First-principles data

Within r2SCAN with semicore states, an O atom (bonded to 1 Ga and 2 Zn at 1.81 to 1.95 Å) in InGaZnO4 (amorphous, low density, 5.24 g/cm³) (sample 6, generated by quenching, no defect introduced) (remark: such values missed their lab check; a learned potential made the glass; the sign means little, as η is near 1) is found to have a NQCC C_Q for ¹⁷O of 4.08 MHz.
An O atom (bonded to 4 In at 2.14 to 2.26 Å) in amorphous In-Ga-Zn oxide (In:Ga:Zn = 5:1:3) (defect-free, quenched sample 2) was studied in r²SCAN (remark: such values missed their lab check; a learned potential made the glass), where its NQCC C_Q for ¹⁷O equals -2.63 MHz and its electric field gradient asymmetry parameter equals 0.39.
Within LAK on r2SCAN geometries, an O atom (bonded to 3 In and 1 Ga; to 2 In and 1 Ga without the defect; 2.80 Å from the defect) at an O vacancy holding two H (charge 0; as two H on metals; the missing O was bonded to 3 In and 1 Ga; nearest metals Ga at 1.9 Å, In at 2.2 Å, In at 2.3 Å, In at 2.5 Å and In at 3.4 Å) in amorphous In-Ga-O with In:Ga = 2:1 (remark: such values missed their lab check; a learned potential made the glass) is found to have a NQCC C_Q for ¹⁷O of 4.06 MHz.
An O atom (neighbours Ga at 1.80 Å (which has 4 O), Zn at 1.97 Å (4 O), In at 2.30 Å (6 O); 2.45 Å from the defect) at interstitial H (charge -1; as H on metal; nearest metals In at 1.8 Å, Ga at 2.4 Å, Zn at 2.6 Å, Zn at 2.7 Å and Ga at 3.3 Å) in amorphous In-Ga-Zn oxide (In:Ga:Zn = 1:1:4) was studied in HSE06 on r2SCAN geometries (remark: such values missed their lab check; a learned potential made the glass; usually not the lowest form at this charge), where its NQCC C_Q for ¹⁷O equals -4.08 MHz and its electric field gradient asymmetry parameter equals 0.85.
Within LAK on r2SCAN geometries, an O atom (bonded to 2 Ga and 1 Zn; 2.28 Å from the defect) at interstitial H (charge -1; as a hydroxyl; nearest metals Zn at 2.6 Å, In at 2.6 Å, In at 2.7 Å, Ga at 3.0 Å and Ga at 3.1 Å) in amorphous In-Ga-Zn oxide (In:Ga:Zn = 1:3:2) (remark: such values missed their lab check; a learned potential made the glass; metals trap two of the electrons, and in HSE06 such forms are almost never as stable as charge +1) is found to have a NQCC C_Q for ¹⁷O of 3.70 MHz.
Within LAK on r2SCAN geometries, an O atom (bonded to 2 In and 1 Ga; 3.80 Å from the defect) at an O vacancy holding two H (charge +2; as one H on metal and a hydroxyl; the missing O was bonded to 4 In; nearest metals In at 2.1 Å, In at 2.2 Å, In at 2.3 Å, In at 2.3 Å and In at 3.4 Å) in amorphous indium gallium zinc oxide with an atomic ratio of In:Ga:Zn = 10:1:1 (remark: such values missed their lab check; a learned potential made the glass; the sign means little, as η is near 1) is found to have a NQCC C_Q for ¹⁷O of -3.63 MHz.
An O atom (bonded to 1 In, 1 Ga and 1 Zn at 1.79 to 2.11 Å) in amorphous indium gallium zinc oxide with an atomic ratio of In:Ga:Zn = 1:2:1 (sample 1, generated by quenching, no defect introduced) was studied in LAK on r2SCAN geometries (remark: such values missed their lab check; a learned potential made the glass), where its NQCC C_Q for ¹⁷O equals 5.62 MHz.
Within r²SCAN, an O atom (bonded to 2 In and 1 Zn at 1.91 to 2.09 Å) in amorphous indium gallium zinc oxide with an atomic ratio of In:Ga:Zn = 5:1:6 (sample 2, generated by quenching, no defect introduced) (remark: such values missed their lab check; a learned potential made the glass) is found to have a NQCC C_Q for ¹⁷O of 3.65 MHz and an electric field gradient asymmetry parameter of 0.75.